1. gaseous Se(SiH3)Cl, name: chloro(silyl)selenium: ωB97M-V//ωB97X-D3(BJ) (remark: not checked against measurements) vertical ionization energy 9.19 eV, adiabatic ionization potential 8.92 eV, vertical electron affinity 0.48 eV, adiabatic electron affinity (AEA) 1.95 eV, vertical detachment energy (VDE) of the anion 3.49 eV
2. bare Ir(111), Cl atom (bonded to B, and to Ir of the surface; one of 2 alike) of intact adsorbed BCl3, coverage 0.98 per nm²: PBEsol ΔSCF on r2SCAN+rVV10 geometries (remark: not checked against measurements; at best metastable, as a reacted form is lower) Cl 2p3/2 core-electron binding energy shift (ΔCEBE) relative to Cl bound to B in an isolated BCl<sub>3</sub> molecule once the adsorbate-free substrate's work function is added -2.48 eV
3. substitutional Pd on the W site in amorphous WN, mean over sites: RPBE on r2SCAN geometries (remark: not checked against measurements; a learned potential made the glass; some hops differ from the host atom's; only 2 sites gave a value; sites were chosen for an easy hop of the host's atom) vacancy-mechanism activation energy referenced to W self-diffusion, ΔE<sub>m</sub> − E<sub>b</sub> with E<sub>b</sub> positive for attraction -0.99 eV
4. hydrolytic cleavage of the silicon–carbon bond in Si(CH<sub>2</sub>SiH<sub>3</sub>)<sub>2</sub>F-CH<sub>2</sub>SiH<sub>3</sub> (a molecular model for SiC or SiCO) by H<sub>3</sub>O⁺ in aqueous acid, 3 further explicit waters, etchant at 1 mol/L, direct path with no adduct: LC-ωPBE-D3(BJ)/SMD//B3LYP-D4 (remark: this method missed its lab check; no saddle was found, so a constrained structure stands in for it; probably too high, as the hydronium must stay beside the bond) Gibbs energy of the second transition state relative to the separated reactants (Si-O forms, Si-C breaks and H transfer, 25 °C) 170.6 kJ/mol
5. extra Ga atom in organosilicate glass (SiCOH) whose bridges are one-quarter CH<sub>2</sub>, charge +2, Fermi level at mid-gap, mean over cells' lowest sites: r2SCAN+rVV10 on r2SCAN geometries (remark: not checked against measurements; the glass is a bond-switching model) heat of solution relative to bulk Ga 5.04 eV, solution energy with a gas-phase Ga atom as reference 2.01 eV
6. B-tantalum pentoxide (C2/c, no. 15), W<sub>i</sub> center: DD-RSH-CAM nearest-neighbour W–O distance, charge state 0 2.07 Å
7. W native oxide, modeled as a-WO<sub>3</sub> with 4.1 OH/nm², tetrakis(dimethylamido)hafnium adsorbed on a full inhibitor layer of bis(dimethylamino)dimethylsilane (bound by SiMe2(NMe2)2 + 2 H* → SiC4H13N* + C2H7N; 2.0 per nm²), 1.46 nm² cell: ωB97M-V//r2SCAN+rVV10 (remark: not checked against measurements; one patch of a glass that a learned potential made; other bonds change too) molecular E<sub>ads</sub>, negative for exothermic adsorption -0.85 eV
8. WO<sub>2</sub>I(a) → WOI(a) + O(a) on the Si-terminated (112) face of the tetragonal polymorph of WSi<sub>2</sub>: harmonic transition-state theory on optB88-vdW//rev-vdW-DF2 (remark: the same calculation in rev-vdW-DF2 missed its lab check on barriers; the surface itself rearranges; the saddle has no imaginary mode on a rigid slab) log₁₀(k_−1/s⁻¹), reverse step, per site with θ = 1 for each reacting adsorbate, T = 300 °C 3.2
9. isolated Rb⁰–Bi⁰ atom pair, lowest electronic state found, positive if the Bi end is positive: scalar-relativistic r2SCAN dipole moment with the atoms 0.35 Å apart -3.72 D, dipole moment with the atoms 0.4 Å apart -1.79 D, dipole moment with the atoms 0.45 Å apart -0.09 D, dipole moment with the atoms 0.5 Å apart -1.00 D, dipole moment with the atoms 0.6 Å apart -3.01 D, dipole moment with the atoms 0.7 Å apart -4.86 D
10. zinc-blende GaP (F-43m), Ti on Ga's site, charge +1, no free-carrier scattering, 1e20 defects/cm³: HSE06 (partly with r2SCAN force constants) + T-matrix and Boltzmann transport (remark: the same calculation in r2SCAN missed its lab check on dopants that give free carriers; the defect's scattering is probably a little low; from a small supercell, whose images affect the defect strongly) κ<sub>L</sub> at 200 K 73.4 W/mK, κ<sub>L</sub> at 400 K 41.4 W/mK, κ<sub>L</sub> at 600 K 29.5 W/mK
11. HfO2 (Pca21), F on O's site, charge 0, spin 1/2, on the O site with 3 Hf at a mean 2.10 Å, about C1 symmetry, nucleus: O with 3 Hf at 2.03 to 2.17 Å, 2.17 Å from the atom with the most spin: r2SCAN on HSE06 geometries (remark: this charge is never the stable one; the electron may be partly the host's own; in a test radical the isotropic part was over 25% off the all-electron value) isotropic part of the ¹⁷O hyperfine tensor -17.3 MHz, b(¹⁷O) in A∥ = a + 2b -5.53 MHz
12. reaction Ru(chd)(CO)3* → Ru(cyclo[CH2CHCHCHCHCH])(CO)3* + H* on Ru(10-11), chd: 1,3-cyclohexadiene: rev-vdW-DF2 (remark: this method puts whole depositions too far uphill) ΔE<sub>rxn</sub> (species adsorbed separately) -0.51 eV